WMo₂Se₂Te₄ [P6̄m2] (-4.5% biaxial strain parallel to (0001)) was studied in hybrid DFT (HSE06), where its theoretical band gap equals 0.76 eV.
Within HISS, yttrium hypocarbide electride [R3̄m] (+4.5% shear, axes [112̄0] and [11̄00]) is found to have a lowest zone-center optical phonon frequency (negative if imaginary) of 128.4 1/cm.